Simulation summary

the sodium platinum iodide Na2PtI6 (space group R-3) was studied in rVV10, where its calculated energy gap equals 0.84 eV.

Within HSE06+D3(BJ), mercurous nitrite (space group P2_1/c) (remark: doubtful: it relaxed to a cell whose proportions differ from the given one's by over 8%) is found to have a calculated energy gap of 3.46 eV.

Within HSE06, C15 ZrCo2 (-1.6% axial strain in the [001] direction) is found to have a calculated energy gap of 0.00 eV.

Within SOGGA, α-Sn (space group Fd-3m) is found to have a calculated energy gap of 0.00 eV. As measured, it has a band gap of 0.0 eV (α (gray tin), zero-gap).